compound & space group & system & functional & result \\
\hline
FePt3Sb8 & P2/m, #10 & - & r2SCAN & electrons per atom (filled shells, Fe 3d) 6.9; band centre from the Fermi level (filled shells, Fe 3d) -2.06 eV; electrons per atom (filled shells, Pt 5d) 8.9; band centre from the Fermi level (filled shells, Pt 5d) -4.22 eV; electrons per atom (filled shells, Sb 5s) 1.7; band centre from the Fermi level (filled shells, Sb 5s) -9.58 eV \\
C11H9AuCl3N & P-1, #2 & - & r²SCAN+rVV10 & formation energy -0.10 eV per atom \\
Na3Sc3TeS8 & R-3m, #166 & - & r2SCAN & field gradient Vzz (Na) -0.28 ×10²¹ V/m²; field gradient's asymmetry (Na) 0.39; quadrupole coupling size (Na) 0.703 MHz; highest NQR line (Na) 0.360 MHz; field gradient Vzz (Sc) 0.39 ×10²¹ V/m²; field gradient's asymmetry (Sc) 0.31 \\
Pt6AgSn & P4/mmm, #123 & 119Sn Mössbauer spectrum & r2SCAN & isomer shift against CaSnO3 or SnO2 (Sn) 1.24 mm/s; quadrupole splitting (Sn) 0.17 mm/s; field gradient Vzz (Sn) -2.02 ×10²¹ V/m²; field gradient's asymmetry (Sn) 0.00 \\